Simulation summary

ReSi/Ge (110) | r²SCAN | interface energy: 1.51 J/m²